Computed values

HfZrSiO6 in P1, no. 1 | HSE06@PBE | calculated band-gap energy 6.3 eV
Ac4O4BrCl3 in I4mm, no. 107 | DFT-PBEsol | GH 33.57 GPa | Hill Young's modulus EH 86.85 GPa | largest normal-mode wavenumber at the simulation cell's Brillouin-zone center 487.1 cm-1 | energy of mixing ΔE_mix (reference states: AcOCl and AcOBr, both in space group P4/nmm) 5.152 meV/atom | Hill-averaged Poisson ratio 0.294 | vL (polycrystal) 3.902 km s⁻¹
HfTiN2 in P4/mmm, no. 123, neutral titanium antisite on the hafnium site (Ti_Hf), 32-atom simulation cell | DFT (LDA) | density of states within about 0.4 eV of the Fermi energy 0.382 states/eV per atom
ScB2, (11-20) film, ~8 Å thick | DFT-r2SCAN | vacuum work function 3.8 eV
C49 ZrSi2 (001), film 9.1 angstroms in thickness | DFT (LDA) | vacuum work function 4.6 eV; vs lab value: ZrSi2 (Cmcm): work function = 3.95 eV
GeSiN2O (010) in Cc, no. 9, film 11.3 angstroms in thickness | MACE-MPA-0 (machine-learned potential) | surface energy 1.7 J m⁻²
Ag2Cu3Al5 in C2/m, (010) surface, 6.2 Å film | revPBE+D3(BJ) | density of states within about 0.2 eV of the Fermi energy 0.378 states/eV per atom
Mg3SSeTe (11-20) in P3m1, no. 156, film 4.3 angstroms in thickness | PBE0@PBE | E_vac − E_VBM 7.1 eV